The (001) surface of MgAl (space group Fd-3m) (6.4 Å film) was studied in MEAM (force field), where its E_surf equals 0.72 J/m2. Within r2SCAN, In2AlAs3(100) surface (space group I-4m2) (6.3 Å film) is found to have an E_surf of 0.70 J/m2. In3GaP4(010) surface (space group Cm) (10.2 Å film) was studied in PBEsol, where its E_surf equals 0.61 J/m2. The (110) surface of zinc-blende InSb (space group F-43m) (4.7 Å film) was studied in r2SCAN (remark: doubtful: it includes the strain energy of another functional's geometry), where its E_surf equals 0.37 J/m2. aluminium(110) surface (space group Fm-3m) (12.8 Å film) was studied in PET-OMat-S (machine-learned potential), where its E_surf equals 0.92 J/m2. In experiments on Al (Fm-3m), the mean surface energy is 0.98 J/m². Within SevenNet-l3i5 (machine-learned potential), MgAgAs-type ScAuSn(110) surface (16.1 Å film) is found to have an E_surf of 0.79 J/m2. Within r2SCAN, the (10-10) surface of wurtzite ZnO (space group P63mc) (5.7 Å film) is found to have an E_surf of 1.03 J/m2. rutile titania(100) surface (6.9 Å film) was studied in PBEsol, where its E_surf equals 0.93 J/m2. When TiO2 (rutile, P42/mnm) is measured, the mean surface energy is 2.2 J/m² (surface enthalpy). perovskite barium zirconium trisulfide(001) surface (space group Pnma) (3.5 Å film) was studied in PBEsol, where its E_surf equals 0.89 J/m2. wurtzite indium(III) phosphide(10-10) surface (space group P63mc) (14.4 Å film) was studied in r2SCAN (remark: doubtful: it includes the strain energy of another functional's geometry), where its E_surf equals 0.64 J/m2. Measurements on InP (F-43m) find a surface energy of 0.86 J/m² ((110) face, fracture surface energy). Within PBE, the (11-20) surface of Si2CGe (space group R3m) (5.3 Å film) (remark: doubtful: it includes the strain energy of another functional's geometry) is found to have an E_surf of 1.16 J/m2. Sr3AlN3(0001) surface (space group P63/m) (13.3 Å film) was studied in PBE (remark: doubtful: it includes the strain energy of another functional's geometry), where its E_surf equals 0.49 J/m2. ilmenite-type magnesium metastannate(11-20) surface (10.6 Å film) was studied in SevenNet-0+D3(BJ) (machine-learned potential), where its E_surf equals 1.74 J/m2. The (10-10) surface of MnSb (space group P63/mmc) (13.8 Å film) was studied in PBEsol, where its E_surf equals 1.03 J/m2. Within LDA, TiNb2CN2(010) surface (space group Imm2) (8.7 Å film) (remark: doubtful: it includes the strain energy of another functional's geometry) is found to have an E_surf of 1.89 J/m2. Within PBEsol, HAlO2(001) surface (space group Pa-3) (11.9 Å film) is found to have an E_surf of 0.98 J/m2. Experiment gives HAlO2 (boehmite, Cmcm) a mean surface energy of 0.5 J/m².